DFT results

| Crystal | Symmetry | Theory | Result |
|---|---|---|---|
| 4H-barium manganite | - | r²SCAN+U | electron density-of-states effective mass 3.3 m0; NC (300 K) 1.5e+20 per cm³; CB1–CB2 separation within the CBM spin channel 0.00 eV; hole effective mass 2.9 m0; valence band DOS mass 2.5 m0; valence band effective density of states Nv at 300 K 1e+20 per cm³ |
| Rb4P2S6·6H2O | #14 | r²SCAN | electron density-of-states effective mass 2.1 m0; NC (300 K) 7.9e+19 per cm³; energy separation between the two lowest conduction bands 0.00 eV; hole effective mass 21 m0; valence band DOS mass 13 m0; valence band effective density of states Nv at 300 K 1.2e+21 per cm³ |
| VPbK2Cl6 | #2 | r²SCAN+U+rVV10 | electron density-of-states effective mass 2.7 m0; NC (300 K) 1.1e+20 per cm³; CB1–CB2 separation within the CBM spin channel 0.00 eV; hole effective mass 15 m0; valence band DOS mass 12 m0; valence band effective density of states Nv at 300 K 1e+21 per cm³ |
| CeRbBr3 | #62 | r²SCAN+U | electron density-of-states effective mass 6.6 m0; NC (300 K) 4.3e+20 per cm³; CB1–CB2 separation within the CBM spin channel 0.00 eV; energy of the opposite-spin conduction band minimum above the CBM 0.12 eV; hole effective mass 4.4 m0; valence band DOS mass 2.2 m0 |